Within r²SCAN+rVV10, an unsupported (010) nanosheet comprising 2 cationic layers of orthorhombic Pca21-ZrO2 (polar axis: c, adsorbates: none) (remark: not checked against measurements; it may have no barrier to the lower form; only metastable) is found to have a surface excess stress parallel to the cell edge of length 5.08 Å (positive values indicate tension) of -3.74 N/m, a tension-positive surface stress at right angles to the cell's 5.08 Å side of -0.12 N/m and an absolute shear surface stress along the 5.08 Å lattice vector of 0.00 N/m.